* Si(100)-(2×1):Cl with one Cl per dimer atom, etch step (*O)(*Si)(*SiCl)SiCl + Cl2(g) → (*O)(*Si)SiCl2 + *SiCl2 (Cl2 breaking the Si-Si dimer bond; O inserted in one of its back bonds), cell area 1.18 nm²: HSE06-D3(BJ)//r2SCAN+rVV10 with a ωB97M-V cluster correction (remark: r2SCAN+rVV10 missed its lab check on barriers; a lower path may exist; the molecule's second half may instead land elsewhere or escape) reverse barrier 3.30 eV